First-principles data

Calculations on Al(N(CH3)2)I adsorbed on Al/Cu-terminated η2-CuAl(001) (axes b < c < a) with rev-vdW-DF2 yield a Bader net charge Q_ads of -0.11 e, a work function change upon adsorption at one adsorbate per 1.23 nm² of 0.31 eV and a wavenumber of the stiffest harmonic adsorbate mode of 3004 cm⁻¹.
With LAK on r2SCAN geometries, we obtain for an O atom (bonded to 2 Ga and 2 Zn; 3.94 Å from the defect) at interstitial H (charge +1; as a hydroxyl; nearest metals Ga at 2.3 Å, Zn at 2.4 Å, Ga at 2.4 Å, Ga at 2.6 Å and Zn at 2.7 Å) in amorphous Ga-Zn oxide (Ga:Zn = 1:2) (remark: such values missed their lab check; a learned potential made the glass) a C_Q (e²qQ/h) of ¹⁷O of -2.36 MHz.
With r²SCAN, we obtain for an O atom (bonded to 2 Ga and 1 Zn; 3.48 Å from the defect) at interstitial H (charge +1; as a hydroxyl; nearest metals Ga at 2.5 Å, In at 2.6 Å, Zn at 2.7 Å, In at 2.8 Å and Ga at 2.8 Å) in amorphous In-Ga-Zn oxide (In:Ga:Zn = 2:3:1) (remark: such values missed their lab check; a learned potential made the glass) a C_Q (e²qQ/h) of ¹⁷O of 5.62 MHz and a quadrupolar asymmetry parameter ηQ of 0.66.
Calculations on Bi_i in amorphous La2O3 (q = 0, average of the lowest-energy sites of the cells) with PBEsol on r2SCAN geometries (remark: not checked against measurements; a learned potential made the glass; the glass settled further in some cells; this method may prefer other sites) yield a solution energy with respect to elemental bulk Bi of 0.43 eV and an E_sol vs. isolated Bi atom of -2.47 eV.
Calculations on a C atom (in C6H5S; bonded to H and 2 C; one of 5 alike) of reacted PhSH (split into C6H5S (on Zr) and H (on O)) on hydroxylated monoclinic ZrO2(-111), with 4.5 bridging OH per nm² (coverage 0.75 per nm²) with r2SCAN ΔSCF on r2SCAN+rVV10 geometries (remark: not checked against measurements; other products may be lower) yield a core-level C 1s binding-energy shift (relative to C bonded to H and 2 C in gaseous PhSH, a mean over 5 such atoms) of -1.39 eV, an initial-state part of the C 1s shift (relative to C bonded to H and 2 C in gaseous PhSH, a mean over 5 such atoms) of -0.14 eV and a final-state (screening) part of the C 1s shift (relative to C bonded to H and 2 C in gaseous PhSH, a mean over 5 such atoms) of -1.25 eV.
Calculations on atomic H adsorbed on Ir(211) precovered with 2.2 (MeCp) per nm² (1.82 nm² cell) with RPBE//rev-vdW-DF2 (remark: the same calculation in rev-vdW-DF2 missed its lab check on clean surfaces) yield a formation energy w.r.t. H2 gas of -0.27 eV.
Calculations on the Li_Al-Ge_Al associate in wurtzite aluminum nitride (P63mc) (charge +1, spin 1, about C1 symmetry, nucleus: Al with 4 N at 1.87 to 1.90 Å, 4.62 Å from the atom with the most spin) with HSE (remark: the ground state is unsure) yield an aluminum-27 nuclear quadrupole coupling eQV_zz/h of 5.10 MHz, an electric field gradient asymmetry parameter of 0.47, a Voronoi spin population of the atom of -0.004 electrons, an atomic s spin population ρs (PAW sphere) of -0.003 electrons, a p-projected spin magnetization within the atom's PAW sphere of -0.005 electrons and an integrated d spin density inside the atomic PAW sphere of 0.003 electrons.
With r2SCAN molecular dynamics, we obtain for the recoil ejection of AlF from the surface of reconstructed amorphous Al2O3 with F (E_kick = 20.1 eV away from the surface along its normal, on AlF as a whole incl. bridging ligands, single run, 3 Al-O and 1 F-Al anchoring bonds, Al 2.74 Å below the topmost atom, 1.11 nm² cell, 0 K) (remark: a learned potential made the glass) an ejection angle from the surface normal as the AlFO clears the surface of 66 degrees, a translational kinetic energy of AlFO parallel to the surface at the moment of escape of 2.68 eV, a rotational and vibrational kinetic energy of AlFO on leaving the surface of 0.90 eV, an Ek(slab) when the AlFO gets clear of the surface of 3.29 eV and a largest slab-atom displacement at the moment the ejected AlFO comes clear of 0.76 Å.
With r2SCAN+rVV10, we obtain for polar orthorhombic (Pca21) ZrO2 with Ge on 6.25% of the cation sites and Ce on 6.25% of the cation sites (stress-free, one quasi-random Zr28Ge2Ce2O64 cell) (remark: not checked against measurements) a cell parameter a of 5.307 Å, a cell length b of 5.080 Å and a lattice constant c of 5.093 Å.
With rev-vdW-DF2, we obtain for the transfer of one chlorine atom from CoCl2* to the surface, leaving CoCl*, on Al/Co-terminated CoAl(110) at an initial coverage of 14.3 Al* per nm² (lateral cell area: 0.91 nm²) (remark: this method puts whole depositions too far uphill; an adsorbed state may be short-lived; it may split as it lands; the surface itself rearranges) a ΔEr (each adsorbed species calculated separately) of -0.04 eV.
With rev-vdW-DF2//r2SCAN+rVV10, we obtain for the reaction La-O-H* + SiH3(NiPr2) → La-O-SiH3* + HNiPr2 (next cycle's ligand exchange; following O-H* + LaCp3 → O-La(C5H5)2* + CpH and then O-La(C5H5)2* + H2O → O-La(C5H5)(OH)* + CpH and then O-La(C5H5)(OH)* + H2O → O-La(OH)2* + CpH; the grafted La is bonded to two O and two OH of the surface) on hydroxylated α-cristobalite SiO2(101) (single silanols, 4.9 OH/nm²) (lateral cell size 1.63 nm²) (remark: r2SCAN+rVV10 missed its lab check on barriers; the reference surface relaxed to a lower form; the saddle may be that of another motion; the starting fragment isn't quite the equation's) an Ea from an intermediate of 0.11 eV, a transition-state energy relative to the separated reactants of -1.01 eV, a reverse barrier height measured from the adsorbed product state of 0.19 eV and an overall barrier for reaction and desorption, taken as the largest uphill energy difference from any earlier to any later state of 0.70 eV.
Calculations on C migration by the interstitial mechanism in WN (Pm-3m) (on the way C takes a site of N and pushes that atom out, at the highest saddle for diffusion in three dimensions, C next to 1 N) with r²SCAN (remark: rough, from a coarse k-mesh) yield a defect relaxation volume of 10.2 Å3.
With DFT-LDA, we obtain for wurtzite-structure ZnS with 8.33% of its cation sites occupied by Ca (zero pressure, single Zn44Ca4S48 SQS realization, uniform (no nucleation or domain walls) switching through the layered hexagonal structure) (remark: the same calculation in r2SCAN+rVV10 missed its lab check; real films switch at far lower fields) an intrinsic coercive field from the maximum slope of the switching path, forward of 34.7 MV/cm and a backward intrinsic coercive field (maximum-slope estimate from the switching path) of 35.1 MV/cm.
Calculations on one impact of a neutral 25 eV Ne atom on clean Mo(110) (normal incidence, aimed 0.1 Å from the topmost Mo atom, impact parameters 0.10 Å to top-layer Mo and 1.47 Å to Mo lying 2.1 Å below the top, slab temperature 0 K, depth measured from the topmost host atom (negative above it)) with r2SCAN molecular dynamics (remark: one trajectory, not a mean) yield a ΔE_pot(t = 28.7 fs) of 1.89 eV, a ΔE_pot(t = 34.7 fs) of 4.02 eV, a ΔE_pot(t = 40.8 fs) of 6.35 eV, a ΔE_pot(t = 81.3 fs) of 9.18 eV and a ΔE_pot(t = 290.6 fs) of 5.86 eV.
Calculations on wurtzite-structure BeO with 8.33% of its cation sites occupied by Mg (zero pressure, single Be44Mg4O48 SQS realization, uniform (no nucleation or domain walls) switching through the layered hexagonal structure) with r2SCAN+rVV10 (remark: this method missed its lab check; real films switch at far lower fields) yield an intrinsic coercive field from the maximum slope of the switching path, forward of 46.0 MV/cm and a backward intrinsic coercive field (maximum-slope estimate from the switching path) of 45.7 MV/cm.
Calculations on an extra Ag atom in phosphosilicate glass with one P to eight Si (net charge +1, mean of the cells) with r2SCAN+rVV10 on r2SCAN geometries (remark: not checked against measurements; the glass is a bond-switching model) yield a barrier to diffuse 10 Å from its lowest-energy site of 1.13 eV.
Calculations on the decomposition of Al(C2H5)3* to Al(C2H5)2* + C2H5* on amidinate-covered Al/Ni-terminated NiAl(110) at 1.2 iPr-amd/nm² (1.64 nm² cell, iPr-amd: N,N'-diisopropylacetamidinate) with RPBE//rev-vdW-DF2 (remark: an earlier saddle may be higher; the clean surface's cell may differ in width) yield an ETS(covered) − ETS(clean), both relative to the gas phase of 2.06 eV.
With r2SCAN ΔSCF on r2SCAN+rVV10 geometries, we obtain for a C atom (in CH3O3S, which has no bond to the surface; bonded to 3 H and S) of reacted MeSO3H (split into CH3O3S (with no bond to the surface) and H (on N)) on amorphous Si2N2O with 1.7 NH2, 3.4 OH and 3.4 NH per nm² (coverage 0.85 per nm²) (remark: not checked against measurements; one small patch, and a learned potential made the glass; the surface is metastable, as it has a lower form; other products may be lower) a C 1s core-level shift (CLS) referenced to C with 3 H and one S as bonded neighbors in the free methanesulfonic acid molecule of -1.99 eV, an initial-state part of the C 1s shift (relative to C bonded to 3 H and S in gaseous MeSO3H) of -1.09 eV and a final-state (screening) part of the C 1s shift (relative to C bonded to 3 H and S in gaseous MeSO3H) of -0.90 eV.
With RPBE, we obtain for a non-defective Si-N bond near the interface of a nitrided SiO2 layer on Si(110) (0.2 Å into the amorphous SiO2 from interface 1, total charge 0, reaction: Si-N + H2 → Si-H + H-N) (remark: one path at one site in one model; may include a change elsewhere in the stack; not checked against measurements) an Ea (forward) of 1.00 eV, a reverse activation energy of 1.74 eV and a ΔE = E_final − E_initial of -0.75 eV.
With binary-encounter-Bethe (BEB) theory on G0W0 levels//ωB97X-D3(BJ), we obtain for gaseous RhCp(chd) (name: (1,3-cyclohexadiene)(cyclopentadienyl)rhodium) (remark: not checked against measurements) a total electron impact ionisation cross-section at 50 eV of 34.5 Å², a total electron impact ionisation cross-section at 70 eV of 36.0 Å², a total electron impact ionisation cross-section at 100 eV of 34.7 Å², a total electron impact ionisation cross-section at 200 eV of 27.4 Å², a total electron impact ionisation cross-section at 500 eV of 16.0 Å² and a total electron impact ionisation cross-section at 1000 eV of 9.69 Å².
Calculations on Ar diffusion within the Σ5 symmetric tilt grain boundary with (310) boundary plane and [001] tilt axis in fcc Rh with GGA-PBEsol (remark: the same calculation in r2SCAN missed its lab check) yield an excess energy of Ar on a substitutional site over the most favorable Ar configuration there of 0.00 eV, a ΔE(Ar_Rh–V_Rh) vs. the lowest-energy Ar configuration there of 0.16 eV and a relative stability of the Ar interstitial/interstitialcy (energy above the lowest-energy Ar state there) of 0.98 eV.
With binary-encounter-Bethe (BEB) theory on G0W0 levels//ωB97X-D3(BJ), we obtain for gaseous RuHCl (name: chlorohydridoruthenium) (remark: not checked against measurements; a ground state's spin is unsure) a total electron impact ionisation cross-section at 10 eV of 0.0305 Å², a total electron impact ionisation cross-section at 12 eV of 0.516 Å², a total electron impact ionisation cross-section at 15 eV of 2.08 Å², a total electron impact ionisation cross-section at 20 eV of 4.48 Å², a total electron impact ionisation cross-section at 30 eV of 7.36 Å² and a total electron impact ionisation cross-section at 50 eV of 9.42 Å².
With LAK ΔSCF on r2SCAN geometries, we obtain for a Zn atom (with a share of the trapped electrons; neighbours O at 1.90, 2.07 and 2.13 Å; nearest metal In at 2.56 Å; 3.78 Å from the defect) at interstitial H (charge -1; as a hydroxyl; nearest metals Zn at 2.5 Å, Zn at 2.7 Å, In at 2.7 Å, In at 3.0 Å and In at 3.0 Å) in amorphous In-Zn-O with In:Zn = 2:1 (remark: not checked against measurements; a learned potential made the glass; the structure isn't a minimum in HSE06; it may ionize in a larger cell; metals trap two of the electrons, and in HSE06 such forms are almost never as stable as charge +1; includes a lasting rearrangement of the glass; without the cell's charged background, about 0.2 eV higher per unit of positive charge) a Zn 2p chemical shift in binding energy, referenced to the average of all Zn sites in the defect-free film of -0.12 eV.
With ωB97M-V//ωB97X-D3(BJ), we obtain for the vapor-phase conversion of PtF6 to Pt(CH3CH(CH3)O)F5 by protonolysis with CH3CH(CH3)OH (byproduct HF) (remark: this method missed its lab check on transition metals' reaction enthalpies; a species has a lower, rearranged form; strong spin-orbit coupling is left out) a molar reaction enthalpy ΔrH at T = 298 K of -169.6 kJ/mol, a Gibbs free energy of reaction at 100 °C and 1 bar of -168.8 kJ/mol, a Gibbs free energy of reaction at 200 °C and 1 bar of -168.2 kJ/mol, a Gibbs free energy of reaction at 300 °C and 1 bar of -167.7 kJ/mol and a Gibbs free energy of reaction at 400 °C and 1 bar of -167.3 kJ/mol.
With RPBE//rev-vdW-DF2, we obtain for *SiCl2F → *SiClF + *Cl on the Co/Si-terminated CoSi2(110) facet (remark: not checked against measurements) a ΔEr (each adsorbed species calculated separately) of 0.03 eV.
With r²SCAN, we obtain for Si-site S at the symmetric tilt grain boundary with (114) boundary plane and [1-10] tilt axis in C11b MoSi2 (Si substitutional site, 3.5 Å off the boundary plane, 1 solute/0.81 nm²) (remark: not checked against measurements) an E_seg relative to a substitutional site in bulk MoSi2 (negative if bound) of -0.35 eV.
With HSE06 + one-dimensional multiphonon theory, we obtain for Mg_Si in β-silicon carbide (μ_tot(q = +1) = 3 μB, μ_tot(q = 0) = 2 μB) (remark: from an extrapolated curve; such values missed their lab check badly, and real capture can be far faster) a direct multiphonon-emission cross section for valence-band hole capture at 300 K, q = 0 of 5.2e-15 cm², a direct multiphonon-emission cross section for valence-band hole capture at 150 K, q = 0 of 7.1e-15 cm², a direct multiphonon-emission cross section for valence-band hole capture at 450 K, q = 0 of 4.4e-15 cm², a direct multiphonon hole capture coefficient at 300 K for the defect in charge state 0 of 4.6e-08 cm³/s and an activation energy of the hole capture cross section near 300 K for charge state 0 of -0.01 eV.
With r²SCAN, we obtain for an O atom (bonded to 3 In and 1 Zn at 2.05 to 2.28 Å) in amorphous In-Zn-O with In:Zn = 1:2 (quenched structure 6, no defects) (remark: such values missed their lab check; a learned potential made the glass) a C_Q (e²qQ/h) of ¹⁷O of -2.77 MHz and a quadrupolar asymmetry parameter ηQ of 0.82.
Calculations on a Ta atom (bonded to 5 N at 2.17 to 2.27 Å and 1 Ta at 2.85 Å; 2.1 Å from the defect's centre; 4.5 Å into the electrode from the electrode's other outer plane) at an N vacancy (4.4 Å into the electrode from the electrode's outer plane) in a stack of amorphous HfO2 capacitor with TaN(001) electrodes and 4.8 excess O atoms per nm² with LAK ΔSCF on r2SCAN geometries (remark: atoms' shifts narrowly missed their lab check; one small model of the interface; the stack has a lower, rebuilt form) yield a Ta 4f core-level shift (CLS) referenced to the same atom in the defect-free cell of -0.57 eV.
Calculations on Mn_Al in Mo-Al compound Mo3Al (Pm-3n) with r²SCAN (remark: not checked against measurements) yield a solution energy of Mn relative to bulk Mn and bulk Al of 1.27 eV.
Calculations on a surface Ni atom (bonded to 4 Si, and to S of the adsorbate; 0.2 Å above the adsorbate-free surface's top heavy atom) beside intact adsorbed SO2 on pristine NiSi(010) in the Pnma setting with b as the smallest lattice parameter (surface coverage 0.89 nm⁻²) with r2SCAN ΔSCF on r2SCAN+rVV10 geometries (remark: its lab check passed, but had no case like this; the thin slab distorts; the surface is metastable, as it has a lower form) yield a binding energy offset of the nickel 2p3/2 photoemission peak from the substrate's own peak of -0.57 eV, an initial-state component of the Ni 2p3/2 binding energy shift with respect to the substrate line of -0.49 eV and a final-state contribution to the Ni 2p3/2 core-level shift relative to the substrate peak of -0.08 eV.
With optB86b-vdW, we obtain for 5-ML WS2 with AbA/BcB/AbA/CaC/AbA interlayer registry (atomic planes listed from the bottom, A/B/C for anions and a/b/c for cations) (remark: not checked against measurements; this method probably binds layers somewhat too strongly) an interlayer binding energy Eb per interface of 25.10 meV Å⁻².